Computed values

Q: What does r²SCAN+rVV10 give for Ag3SI [Pm-3m]?
A: The density is 6.72 g/cm³, the energy above competing phases is 69 meV/atom and the cohesive energy is 2.91 eV/atom.
In experiments on it, the density is 6.86 g/cm³ (β, single crystal, measured density).

Task: estimate the DFT-r2SCAN result for Os₄CrWTi₂ [I4/mmm].
Answer: density 15.59 g/cm³, energy above competing phases 100 meV/atom, cohesive energy 6.98 eV/atom and states at Fermi level 0.42 per eV per atom

Task: estimate the DFT-r2SCAN result for Y₃O₃BrCl₂ [Pmmn].
Answer: density 4.52 g/cm³, energy above competing phases 22 meV/atom and cohesive energy 6.11 eV/atom

Q: What does DFT-r2SCAN give for LiTl2O2F3 [P-3m1]?
A: The density is 5.72 g/cm³, the energy above competing phases is 292 meV/atom and the cohesive energy is 3.31 eV/atom.

Task: estimate the DFT-PBE result for LuCN₂Cl [Cmmm].
Answer: density 4.23 g/cm³, energy above competing phases 35 meV/atom and cohesive energy 5.94 eV/atom

Task: estimate the DFT-r2SCAN result for TlAuY [P-62m].
Answer: density 11.62 g/cm³, energy above competing phases 13 meV/atom, cohesive energy 3.88 eV/atom and states at Fermi level 0.33 per eV per atom

Q: What does DFT-r2SCAN give for KBiSCl2 [P21/m]?
A: The density is 3.84 g/cm³ and the cohesive energy is 3.06 eV/atom.

Q: What does DFT-r2SCAN give for CuV2S4 [I41/amd]?
A: The density is 4.07 g/cm³, the energy above competing phases is 16 meV/atom, the cohesive energy is 4.58 eV/atom and the states at Fermi level is 0.37 per eV per atom.
In the lab, CuV2S4 (spinel, Fd-3m) shows a density of 4.12 g/cm³ (X-ray density).

Task: estimate the r²SCAN+rVV10 result for SnPdMn [F-43m].
Answer: density 7.91 g/cm³, energy above competing phases 33 meV/atom, cohesive energy 4.15 eV/atom and states at Fermi level 0.56 per eV per atom

Q: What does DFT-r2SCAN give for K2TiS3 [Cmcm]?
A: The density is 2.31 g/cm³ and the cohesive energy is 4.14 eV/atom.

Task: estimate the DFT-r2SCAN result for PtNiTe₂ [R3m].
Answer: density 9.59 g/cm³, cohesive energy 3.96 eV/atom and states at Fermi level 0.48 per eV per atom

Q: What does DFT-r2SCAN give for NaHF₅B [P-1]?
A: The density is 2.12 g/cm³, the energy above competing phases is 19 meV/atom and the cohesive energy is 4.53 eV/atom.